crystal & symmetry & theory & result \\
\hline
orthorhombic Ag3 P1 Te4 & Pmn2_1, no. 31 & r2SCAN+rVV10 & formation energy 0.04 eV per atom \\
CuPt-type InGaP2 & - & DFT (r2SCAN) & mean atomic volume 23.0 Å^3/atom \\
rhombohedral Mo3 O14 Ta2 & R-3m, no. 166 & r2SCAN+rVV10 & density 5.13 g/cc; cohesive energy of the solid 6.35 eV per atom \\
Be2BPN4 & I-4 & DFT-PBEsol & net spin moment 0.00 μB per atom \\
cubic Mg3 O6 W1 & Ia-3, no. 206 & DFT (r2SCAN) & net spin moment 0.00 μB per atom \\
Li2CdSiSe4 & Pmn21 & HSE06+D3 & calculated direct band gap 3.17 eV; calculated band gap with SOC 3.07 eV; density 4.31 g/cc; decomposition energy (negative if stable) -22 meV per atom \\
InAl(BO3)2 & R-3 & DD-r2SCANH with spin-orbit coupling & calculated E_gap 7.77 eV \\
orthorhombic Be3 Te4 Zn1 & Pmn2_1, no. 31 & DFT (r2SCAN) & formation energy -0.48 eV per atom \\